DFT results

1. Ti2NiAl3 (P3m1): MS-PBEl density of electronic states g(E) within roughly 0.2 eV on either side of the Fermi level 0.664 states/eV per atom
2. RbNa2BiBr6 (R3): DFT-PBEsol lowest zone-centre optic mode frequency (negative when imaginary) 35.44 cm-1, ⟨ε_∞⟩ 3.428, orientationally averaged refractive index in the long-wavelength limit 1.852, birefringence (n_e − n_o) -0.011